DFT results

| Formula | Case | Functional | Remark | Reaction energy from separated reactants to separated products [eV] |
|---|---|---|---|---|
| threefold-coordinated Si with back bonds to one Ge, one O and one Si near the interface of HfO₂/SiO₂ on Si-strained Si₀.₅Ge₀.₅(001) | 0.7 Å into the Si0.5Ge0.5 from interface 1, the upper (001) face of Si0.5Ge0.5 against SiO2, total charge 0, reaction: Si• + HF → Si-F + H | hybrid DFT (HSE06) | one path at one site in one model; an end point may not be fully relaxed; not checked against measurements | -0.03 |
| a Ge dangling bond (backed by two Si and one Ge) near the interface of SiO2 on relaxed Si0.25Ge0.75(001) | 1.4 Å into the Si0.25Ge0.75 from interface 1, total charge 0, reaction: Ge• + H2 → Ge-H + H | DFT (r2SCAN) | one path at one site in one model; the same calculation in HSE06 missed its lab check | 1.57 |
| germanium dangling bond with two Si back-bonds and one Ge back-bond near the SiO₂/Si₀.₅Ge₀.₅(001) interface, Si₀.₅Ge₀.₅ relaxed | 0.5 Å into the Si0.5Ge0.5 from interface 2, total charge 0, reaction: Ge• + HCl → Ge-Cl + H | LC-ωPBE | one path at one site in one model; not checked against measurements | 1.21 |
| C dangling bond with three Si back bonds near the interface of SiO₂ on 4H-SiC{0001} polar faces | 0.8 Å into the 4H-SiC from interface 2, the C face, (000-1), of 4H-SiC against SiO2, total charge 0, reaction: C• + H2 → C-H + H | DFT (r2SCAN) | one path at one site in one model; the same calculation in HSE06 missed its lab check | 0.39 |
| near-interface Si dangling bond backed by three O, SiO₂ on Si(110) | 4.3 Å into the amorphous SiO2 from interface 2, total charge 0, reaction: Si• + HF → Si-F + H | DFT (r2SCAN) | one path at one site in one model; may include a change elsewhere in the stack; not checked against measurements | -1.03 |
| N-Ga3 dangling bond near the polar GaN/Si₃N₄ interfaces | 0.8 Å into the GaN from interface 2, the N face, (000-1), of GaN against Si3N4, total charge 0, reaction: N• + H2 → N-H + H | r²SCAN+rVV10 | one path at one site in one model; not checked against measurements | -0.21 |